compound & symmetry & case & theory & remark & result \\
\hline
Au single atom + V_S(top) in free-standing 1H-MoS$_{2}$ monolayer & - & - & r2SCAN+rVV10 & this method missed its lab check & binding strength at the deepest site, measured from the isolated atom (positive if bound) 3.23 eV; energy at the penetration transition state, referenced to the free atom 2.75 eV; formation energy at the most stable site, referenced to bulk Au 0.58 eV; energy change on moving one Au atom from the bulk to the transition state for crossing the sheet 6.57 eV; ΔE at the most stable site, relative to an adatom on the defect-free sheet -2.19 eV; energy at the through-sheet saddle point with respect to an adatom on the defect-free sheet 3.79 eV \\
copper & Fm-3m, cubic & interstitial H paired with Si substituting for Cu, 2.19 Å pair in a 108-site cell, 4 host atoms common to both first shells, H–Cu coordination number 5 & PBEsol on rescaled r2SCAN geometries & not checked against measurements & binding energy (positive for attraction) -0.342 eV \\
one Re atom on free-standing graphene with a six-atom hole (one ring) whose 6 rim atoms each carry one H & - & - & r2SCAN+rVV10 & this method missed its lab check; a second code binds it more weakly; a lower state that displaces an atom of the sheet isn't counted & binding strength at the deepest site, measured from the isolated atom (positive if bound) 0.80 eV \\
single Li adatom on a free-standing pristine 1H-WSe$_{2}$ monolayer & - & - & rev-vdW-DF2 on r2SCAN+rVV10 geometries & the same calculation in r2SCAN+rVV10 missed its lab check & binding strength at the deepest site, measured from the isolated atom (positive if bound) 1.03 eV; energy at the penetration transition state, referenced to the free atom 1.99 eV \\
one Ag atom on free-standing monolayer h-BN with a divacancy & - & - & HSE06+rVV10 on r2SCAN+rVV10 geometries & the same calculation in r2SCAN+rVV10 missed its lab check & binding strength at the deepest site, measured from the isolated atom (positive if bound) 4.21 eV; energy at the penetration transition state, referenced to the free atom -4.12 eV; ΔE at the most stable site, relative to an adatom on the defect-free sheet -4.03 eV; energy at the through-sheet saddle point with respect to an adatom on the defect-free sheet -3.94 eV \\
one Ta atom on free-standing monolayer 1H-MoS2 with a vacancy of one Mo and three of its S neighbours (cut from the upper face) & - & - & r2SCAN+rVV10 & this method missed its lab check & binding strength at the deepest site, measured from the isolated atom (positive if bound) 9.92 eV; formation energy at the most stable site, referenced to bulk Ta -1.61 eV; ΔE at the most stable site, relative to an adatom on the defect-free sheet -6.80 eV \\
single Cu atom on freestanding 1T-SnS$_{2}$ monolayer with one S vacancy in the top S layer & - & - & r2SCAN+rVV10 & this method missed its lab check & binding strength at the deepest site, measured from the isolated atom (positive if bound) 4.07 eV; energy at the penetration transition state, referenced to the free atom -2.18 eV; formation energy at the most stable site, referenced to bulk Cu 0.07 eV; energy change on moving one Cu atom from the bulk to the transition state for crossing the sheet 1.96 eV; ΔE at the most stable site, relative to an adatom on the defect-free sheet -0.90 eV; energy at the through-sheet saddle point with respect to an adatom on the defect-free sheet 0.98 eV \\
one Co atom on free-standing pristine monolayer 1H-MoSe2 & - & - & rev-vdW-DF2 on r2SCAN+rVV10 geometries & the same calculation in r2SCAN+rVV10 missed its lab check & binding strength at the deepest site, measured from the isolated atom (positive if bound) 2.33 eV; energy at the penetration transition state, referenced to the free atom -1.48 eV \\
single Mn adatom on a free-standing pristine 1H-MoSe$_{2}$ monolayer & - & - & rev-vdW-DF2 on r2SCAN+rVV10 geometries & the same calculation in r2SCAN+rVV10 missed its lab check & binding strength at the deepest site, measured from the isolated atom (positive if bound) 0.62 eV; energy at the penetration transition state, referenced to the free atom -0.32 eV \\
lone tungsten adatom on suspended monolayer 1H-MoSe$_{2}$ with one oxygen dopant replacing an Se atom of the upper face & - & - & rev-vdW-DF2 on r2SCAN+rVV10 geometries & the same calculation in r2SCAN+rVV10 missed its lab check; a lower state that displaces an atom of the sheet isn't counted & binding strength at the deepest site, measured from the isolated atom (positive if bound) 4.65 eV; ΔE at the most stable site, relative to an adatom on the defect-free sheet -2.91 eV \\
one tantalum atom on an unsupported 1H-WS$_{2}$ monolayer with two neighbouring columns of sulfur removed & - & - & HSE06+rVV10 on r2SCAN+rVV10 geometries & the same calculation in r2SCAN+rVV10 missed its lab check & binding strength at the deepest site, measured from the isolated atom (positive if bound) 7.09 eV; energy at the penetration transition state, referenced to the free atom -4.44 eV; ΔE at the most stable site, relative to an adatom on the defect-free sheet -4.93 eV; energy at the through-sheet saddle point with respect to an adatom on the defect-free sheet -2.28 eV \\
single Pt atom on a free-standing 1H-MoS$_{2}$ sheet one layer thick, with one S vacancy on its upper face, stretched 2% biaxially & - & - & RPBE on r2SCAN+rVV10 geometries & the same calculation in r2SCAN+rVV10 missed its lab check & binding strength at the deepest site, measured from the isolated atom (positive if bound) 4.77 eV; energy at the penetration transition state, referenced to the free atom -0.11 eV; ΔE at the most stable site, relative to an adatom on the defect-free sheet -2.48 eV; energy at the through-sheet saddle point with respect to an adatom on the defect-free sheet 2.18 eV \\
one Pd atom on free-standing single-layer h-BN with one missing B atom, under 6% biaxial tensile strain & - & - & RPBE on r2SCAN+rVV10 geometries & the same calculation in r2SCAN+rVV10 missed its lab check & binding strength at the deepest site, measured from the isolated atom (positive if bound) 5.09 eV; energy at the penetration transition state, referenced to the free atom -4.36 eV; ΔE at the most stable site, relative to an adatom on the defect-free sheet -4.31 eV; energy at the through-sheet saddle point with respect to an adatom on the defect-free sheet -3.57 eV \\
one Mo adatom on free-standing monolayer 1H-MoS$_{2}$ with a 21.8° pentagon/heptagon tilt grain boundary (S-S bonded) & - & - & RPBE on r2SCAN+rVV10 geometries & the same calculation in r2SCAN+rVV10 missed its lab check & binding strength at the deepest site, measured from the isolated atom (positive if bound) 6.39 eV; ΔE at the most stable site, relative to an adatom on the defect-free sheet -5.57 eV \\
single Hf atom on suspended single-layer InSe with one V_Se in the top face & - & - & r2SCAN+rVV10 & this method missed its lab check; the atom pulls one of the sheet's from its place; a lower state that displaces an atom of the sheet isn't counted & binding strength at the deepest site, measured from the isolated atom (positive if bound) 5.57 eV; formation energy at the most stable site, referenced to bulk Hf 1.11 eV; ΔE at the most stable site, relative to an adatom on the defect-free sheet -0.92 eV \\
one Ru atom on free-standing pristine graphene, at 4% biaxial tension & - & - & RPBE on r2SCAN+rVV10 geometries & the same calculation in r2SCAN+rVV10 missed its lab check & binding strength at the deepest site, measured from the isolated atom (positive if bound) 1.43 eV; energy at the penetration transition state, referenced to the free atom 5.42 eV \\
single Li adatom on suspended graphene with a six-atom vacancy formed by removing one hexagonal ring & - & - & HSE06+rVV10 on r2SCAN+rVV10 geometries & the same calculation in r2SCAN+rVV10 missed its lab check & binding strength at the deepest site, measured from the isolated atom (positive if bound) 3.61 eV; ΔE at the most stable site, relative to an adatom on the defect-free sheet -2.28 eV \\
one Co atom on free-standing monolayer h-BN with a four-atom hole (one N and its three neighbours) & - & - & r2SCAN+rVV10 & this method missed its lab check & binding strength at the deepest site, measured from the isolated atom (positive if bound) 7.59 eV; formation energy at the most stable site, referenced to bulk Co -2.70 eV; ΔE at the most stable site, relative to an adatom on the defect-free sheet -6.84 eV \\
isolated Mn atom on a suspended pristine 1T-HfS$_{2}$ monolayer & - & - & HSE06+rVV10 on r2SCAN+rVV10 geometries & the same calculation in r2SCAN+rVV10 missed its lab check; may not be converged & binding strength at the deepest site, measured from the isolated atom (positive if bound) 1.83 eV; energy at the penetration transition state, referenced to the free atom 1.34 eV \\
isolated Pd atom on a suspended pristine 1T-HfSe$_{2}$ monolayer & - & - & rev-vdW-DF2 on r2SCAN+rVV10 geometries & the same calculation in r2SCAN+rVV10 missed its lab check & binding strength at the deepest site, measured from the isolated atom (positive if bound) 3.37 eV \\
one Cu atom on free-standing monolayer 1H-TaS2 with one Ta vacancy & - & - & rev-vdW-DF2 & the same calculation in r2SCAN+rVV10 missed its lab check & binding strength at the deepest site, measured from the isolated atom (positive if bound) 5.06 eV; energy at the penetration transition state, referenced to the free atom -4.33 eV; formation energy at the most stable site, referenced to bulk Cu -1.46 eV; energy change on moving one Cu atom from the bulk to the transition state for crossing the sheet -0.73 eV; ΔE at the most stable site, relative to an adatom on the defect-free sheet -2.00 eV; energy at the through-sheet saddle point with respect to an adatom on the defect-free sheet -1.27 eV \\
single Ga atom on freestanding 1T-HfS$_{2}$ monolayer with one S vacancy in the top S layer & - & - & HSE06+rVV10 on r2SCAN+rVV10 geometries & the same calculation in r2SCAN+rVV10 missed its lab check & binding strength at the deepest site, measured from the isolated atom (positive if bound) 2.52 eV; energy at the penetration transition state, referenced to the free atom 0.12 eV; ΔE at the most stable site, relative to an adatom on the defect-free sheet -0.32 eV; energy at the through-sheet saddle point with respect to an adatom on the defect-free sheet 2.33 eV \\
one C atom on free-standing graphene with a single C vacancy & - & - & HSE06-D3(BJ) on r2SCAN+rVV10 geometries & barely checked against measurements & energy released on binding the free atom at its most stable site 16.07 eV \\
one Na atom on free-standing monolayer 1H-MoS2 with O in place of one S of the upper face & - & - & RPBE on r2SCAN+rVV10 geometries & the same calculation in r2SCAN+rVV10 missed its lab check & binding strength at the deepest site, measured from the isolated atom (positive if bound) 1.22 eV; energy at the penetration transition state, referenced to the free atom 6.52 eV; ΔE at the most stable site, relative to an adatom on the defect-free sheet -0.35 eV; energy at the through-sheet saddle point with respect to an adatom on the defect-free sheet 7.39 eV \\